tin(IV) selenide in Fd-3m, level: amset, length: 16, thickness: 5, oxide: 1, gates: 2, supply: 0.7, off: -8
functional: DEVSIM on a coarser mesh, from AMSET on r2SCAN's bands
remark: with a gap too narrow to bar tunnelling
on-current of the ring's n-type transistor: 679 μA/μm
on-current of the ring's p-type transistor: 328 μA/μm